Computed values

At the r2SCAN-D4/SMD//B3LYP-D4 level, the aqueous oxidation of the Si-Si bond of Si(OH)-Si at a corner of a ten-atom cage cut from silicon and capped with H, as on a (111) face (a cluster model of silicon) by peracetic acid (3 further explicit waters, etchant at 1 mol/L, multistep oxidation) (remark: this method missed its lab check; the change with temperature is unreliable) shows a log10 of the Eyring rate per bond in s⁻¹ (80 °C, 1 mol/L of etchant) of 1.5.
At the ωB97M-V/C-PCM//B3LYP-D4 level, the aqueous Si(OSiH3)2(NH2)-NHSiH3 + HF reaction (Si–N cleavage, silicon oxynitride cluster model) (3 further explicit waters, etchant at 1 mol/L, associative path) (remark: this method missed its lab check; the change with temperature is unreliable; probably overstates the barrier, as another protonated group would leave first; ωB97M-V's Si-N barriers are far below those from measured etch rates) shows a log10 of the Eyring rate per bond in s⁻¹ (80 °C, 1 mol/L of etchant) of 4.9.
According to PBE0-D3(BJ)/SMD//B3LYP-D4, aqueous silicon–hydrogen bond oxidation in the Si(SiH3)(SnH3)(OH)–H cluster model of SiGeSn with HO2⁻ as the oxidizing agent (3 further explicit waters, etchant at 1 mol/L, multistep oxidation) (remark: this method missed its lab check; the change with temperature is unreliable) has a log10 of the Eyring rate per bond in s⁻¹ (80 °C, 1 mol/L of etchant) of 4.3.
At the r2SCAN-D4/SMD//B3LYP-D4 level, the aqueous oxidation of the Si-H bond of Si(GeH3)3-H (a cluster model of SiGe) by H2O2 (3 further explicit waters, etchant at 1 mol/L, multistep oxidation) (remark: this method missed its lab check; the change with temperature is unreliable) shows a log10 of the Eyring rate per bond in s⁻¹ (80 °C, 1 mol/L of etchant) of -3.7.
According to r2SCAN-D4/SMD//B3LYP-D4, aqueous-phase, H2PO4⁻-mediated Si–N hydrolysis of the SiN_x cluster model Si(NH2)3-NHSiH3 (3 further explicit waters, etchant at 1 mol/L, associative path) (remark: this method missed its lab check; the change with temperature is unreliable; another path, with a much lower barrier, may be taken instead; ωB97M-V's Si-N barriers are far below those from measured etch rates) has a log10 of the Eyring rate per bond in s⁻¹ (80 °C, 1 mol/L of etchant) of 7.1 and a log10 of the Eyring rate per bond in s⁻¹ (160 °C, 1 mol/L of etchant) of 6.4.
According to ωB97M-V/C-PCM//B3LYP-D4, the aqueous cleavage of the Ge-O bond of Ge(OH)3-OSiH3 (a cluster model of SiGe's oxide) by HF2⁻ with NH4⁺ (3 further explicit waters, etchant at 1 mol/L, its parts already together, associative path) (remark: this method missed its lab check; the change with temperature is unreliable; the vibrations don't confirm a saddle) has a log10 of the Eyring rate per bond in s⁻¹ (80 °C, 1 mol/L of preassociated etchant) of 7.0.
According to r2SCAN-D4/SMD//B3LYP-D4, the reaction Ge(GeH3)2(OH)-GeH3 + H2O (Ge-Ge cleavage, aqueous, Ge cluster model) (3 further explicit waters, in pure water, direct path with no adduct) (remark: this method missed its lab check; the change with temperature is unreliable; rough, as its top isn't a saddle; ωB97M-V's barriers for Ge and SiGe are far above those from measured etch rates) has a log10 of the Eyring rate per bond in s⁻¹ (80 °C, in pure water) of -9.5 and a log10 of the Eyring rate per bond in s⁻¹ (160 °C, in pure water) of -6.9.
At the PBE0-D3(BJ)/SMD//B3LYP-D4 level, the aqueous cleavage of the Si-Si bond of Si(AsH2)(SiH3)(OH)-SiH3 (a cluster model of silicon with arsenic) by water (3 further explicit waters, in pure water, direct path with no adduct) (remark: this method missed its lab check; the change with temperature is unreliable) shows a log10 of the Eyring rate per bond in s⁻¹ (80 °C, in pure water) of -4.5 and a log10 of the Eyring rate per bond in s⁻¹ (160 °C, in pure water) of -2.9.
According to PBE0-D3(BJ)/SMD//B3LYP-D4, Ga(OH)2(H2O)–PH2 + H2O (aqueous Ga–P cleavage assisted by NH3, GaP cluster model) (3 further explicit waters, etchant at 1 mol/L, hydrolysis) (remark: this method missed its lab check; the change with temperature is unreliable; the metal has fewer neighbors than in many solids, so may react far more easily than its film; the metal may hold too few waters; ωB97M-V's barriers on metals are below measured ones) has a log10 of the Eyring rate per bond in s⁻¹ (80 °C, 1 mol/L of etchant) of 2.0.
According to LC-ωPBE-D3(BJ)/SMD//B3LYP-D4, the aqueous cleavage of the Si-O bond of Si(CH3)3-OSi(OH)3 (a cluster model of a silylated oxide or low-k film) by HF with H3O⁺ (3 further explicit waters, etchant at 1 mol/L, its parts already together, direct path with no adduct) (remark: this method missed its lab check; the change with temperature is unreliable) has a log10 of the Eyring rate per bond in s⁻¹ (80 °C, 1 mol/L of preassociated etchant) of -3.2.
According to PBE0-D3(BJ)/SMD//B3LYP-D4, the aqueous cleavage of the Si-O bond of SiH2(OSiH3)-OSiH3 (a cluster model of hydrogen silsesquioxane) by HF with H3O⁺ (3 further explicit waters, etchant at 1 mol/L, its parts already together, associative path) (remark: this method missed its lab check; the change with temperature is unreliable) has a log10 of the Eyring rate per bond in s⁻¹ (80 °C, 1 mol/L of preassociated etchant) of 1.6.
According to LC-ωPBE-D3(BJ)/SMD//B3LYP-D4, the reaction in which aqueous H2O2 retains its O–O bond while splitting the Zr–N bond of a Zr(OH)3-NHZr(OH)3 cluster mimicking an oxidized zirconium nitride surface (3 further explicit waters, etchant at 1 mol/L, a path on which the metal first binds the new group) (remark: this method missed its lab check; the change with temperature is unreliable; the metal has fewer neighbors than in many solids, so may react far more easily than its film; the metal may hold too few waters; ωB97M-V's barriers on metals are below measured ones; forms with a further bridge, which can be much lower, were left out) has a log10 of the Eyring rate per bond in s⁻¹ (80 °C, 1 mol/L of etchant) of 4.7.